ruthenium tetraoxide (RuO$_4$) (I$\bar{4}$2m, #121), at 6 GPa by r²SCAN+D3(BJ) (remark: without LO-TO splitting) => highest optical phonon frequency at Γ 976 cm-1
AgGa$_3$Sc$_2$ (P3m1, #156) by DFT-LDA (remark: doubtful: it includes the strain energy of another functional's geometry) => ΔH$_f$ -0.6 eV/atom
MnGaSn (I4mm), +1.5% biaxial strain in the (001) plane, other dimensions held by r²SCAN => average nearest-neighbor distance 2.865 Å, smallest first-neighbour distance of gallium 2.860 Å, first-shell Ga bond distance (max.) 2.989 Å
CHf$_2$N$_3$Ti$_2$ (P4mm, #99) by PET-OMat-S (machine-learned potential) => C44 134.3 GPa, Poisson's ratio ν$_H$ in the Hill approximation 0.237, polycrystalline longitudinal elastic wave velocity v$_l$ 6.907 km/s, transverse acoustic velocity v$_T$ in polycrystalline form 4.054 km/s, θ$_D$ from elastic constants 602.3 K
CdRhF6 (R-3), on the lattice of HgRhF6 by GGA-PBEsol => min. optical phonon freq. at Γ (imag. as negative) 103.8 cm-1
F$_4$InLu (C2/c, #15) by r²SCAN => m$_e$* 0.54 mₑ
BaCa$_2$S$_8$Sr (P2, #3) by SOGGA => transverse acoustic velocity v$_T$ in polycrystalline form 2.320 km/s, θ$_D$ from elastic constants 267.5 K
ilmenite-type ZnTiO3 (R-3), +2.4% biaxial strain in the (0001) plane, other dimensions held by r²SCAN => static dielectric constant ε$_0$ 31 [measured: unstrained ZnTiO3 (ilmenite, R-3): static permittivity = 19 (ceramic, microwave, 10 GHz)]
B2 CoFe (Pm-3m) by HSE => electronic DOS in a window of about ±0.2 eV centered on the Fermi energy 0.141 states/eV per atom, spin polarisation of the electronic states near the Fermi level 76.64 %, highest spin magnetic moment among all atomic sites 3.342 μB [measured: ordered moment = 2.8 μB (for Fe, ordered alloy, approximate, neutron diffraction and magnetization)]
Ba$_2$O$_9$V$_3$ (P2$_1$, #4), +1% biaxial strain in the (001) plane, other dimensions held by BEEF-vdW => highest spin magnetic moment among all atomic sites 0.938 μB
Co$_2$O$_6$Sr$_3$ (I4/mmm, #139) by PET-OMat-S (machine-learned potential) (remark: without LO-TO splitting) => highest optical phonon frequency at Γ 492 cm-1
B$_6$Hf$_2$Sc (P6/mmm, #191) by PET-OMat-S (machine-learned potential) => min. optical phonon freq. at Γ (imag. as negative) 173.7 cm-1
Na2LaBiTe4 (P2/m) by vdW-DF2 (remark: doubtful) => m$_e$* 0.24 mₑ
CuSiSr (P4/nmm, #129) by r²SCAN => mass per unit volume 4.583 g cm⁻³, average nearest-neighbor distance 2.684 Å, a-axis lattice constant 4.291 Å, length of lattice vector c 7.053 Å, average nearest-neighbor distance at the 4-coordinate Cu site 2.466 Å
Al$_4$HfTi$_2$ (I4/mmm, #139) by GGA-PBEsol => electronic DOS in a window of about ±0.2 eV centered on the Fermi energy 0.729 states/eV per atom, polycrystalline shear modulus in the Voigt-Reuss-Hill approximation 75.21 GPa, Hill-averaged Young's modulus 186.3 GPa, C11 199.3 GPa, C12 112.6 GPa, C13 62.28 GPa
MgS$_4$SeZn$_4$ (R3m, #160), on the lattice of CdZn4S4Se by r²SCAN => average nearest-neighbor distance 2.383 Å, average nearest-neighbor distance at the 4-coordinate Mg site 2.490 Å
Ca6Se4S (C2) by GGA-PBEsol => ΔH$_f$ -1.9 eV/atom
BeCd2ZnS4 (R3m), +2.4% uniaxial strain along [11-20], other dimensions held by GGA-PBEsol (remark: without LO-TO splitting) => highest optical phonon frequency at Γ 594 cm-1
Hf$_2$Pt$_9$Ti (P$\bar{3}$m1, #164), -0.75% biaxial strain in the (0001) plane by DFT-LDA => electronic DOS in a window of about ±0.4 eV centered on the Fermi energy 0.483 states/eV per atom
Cu$_3$Pd$_2$ (C2/m, #12) by GGA-PBEsol (remark: without LO-TO splitting) => highest optical phonon frequency at Γ 229 cm-1
Bi$_4$HgPb$_2$Zn (I$\bar{4}$, #82) by r²SCAN+SOC (remark: doubtful: it includes the strain energy of another functional's geometry) => ΔH$_f$ 0.1 eV/atom
Pt$_6$TaV (Cmmm, #65), +2.4% biaxial strain in the (001) plane, other dimensions held by r²SCAN => electronic DOS in a window of about ±0.2 eV centered on the Fermi energy 0.594 states/eV per atom, spin polarisation of the electronic states near the Fermi level 31.03 %, highest spin magnetic moment among all atomic sites 1.661 μB, energy difference ΔE with respect to the unstrained lattice 32.07 meV atom⁻¹, ⟨σ$_∥$⟩ (tension positive) 13.13 GPa
Hg$_5$MnSe$_2$Te$_4$ (P3m1, #156) by DFT-LDA (remark: not the ground state) => net magnetization 0.4 Bohr magnetons per atom
In$_5$Sr (P6/mmm, #191) by GGA-PBEsol => electronic DOS in a window of about ±0.2 eV centered on the Fermi energy 0.485 states/eV per atom, orientationally averaged unscreened plasma frequency 5.832 eV, basal-plane Drude plasma energy ħω_p 6.317 eV, Drude plasma energy ħω_p along the c axis 4.712 eV, directionally averaged resistivity–mean free path product 13.15 10⁻¹⁶ Ω m², basal-plane ρλ 11.84 10⁻¹⁶ Ω m²
AuLi$_2$Zn (F$\bar{4}$3m, #216) by optB86b-vdW => atomic volume 15 Å³ per atom
CaIn2TiO6 (R3) by r²SCAN+D3(BJ) => mean high-frequency relative permittivity 4.549, n$_{avg}$ (long-wavelength limit, mean over directions) 2.133, birefringence (n$_e$ − n$_o$) -0.079
TiTaV2Ge2 (P4mm) by HSE => atomic volume 15 Å³ per atom
AgAlS2 (P3m1), +3% biaxial strain in the (0001) plane, other dimensions held by GGA-PBEsol => energy difference ΔE with respect to the unstrained lattice 17.18 meV atom⁻¹, ⟨σ$_∥$⟩ (tension positive) 4.902 GPa
AuBa$_2$P (Fm$\bar{3}$m, #225), +1.5% biaxial strain in the (111) plane, other dimensions held by HISS+SOC => calculated E$_g$ (direct) 1.404 eV
BrCl$_3$Sb$_4$Se$_4$ (P3m1, #156) by DFT-LDA => calculated bandgap 0.8 eV
Al$_2$AsIn$_4$Sb$_5$ (P3m1, #156), +1% biaxial strain in the (0001) plane by GGA-PBEsol (remark: without LO-TO splitting) => highest optical phonon frequency at Γ 309 cm-1
Cu3In2FeS6 (C2) by r²SCAN (remark: not the ground state) => net magnetization 0.4 Bohr magnetons per atom